Simulation summary

CdSiN₂ (R3m), (112̄0) surface plane, 9.4-Å-thick slab by WC → valence band maximum below the vacuum level 4.91 eV
In₂AlAsSb₂ (P3m1), (112̄0) surface plane, 9.0-Å-thick slab by DFT-PBE → valence band maximum below the vacuum level 4.79 eV
ordered Cd₀.₅Hg₀.₅S (R3m), (112̄0) surface plane, 6.3-Å-thick slab by DFT-HSE06 → valence band maximum below the vacuum level 6.35 eV
MnPS₃ (C2/m), 2D sheet, layer count 1 by rVV10 (remark: not the ground state) → valence band maximum below the vacuum level 5.43 eV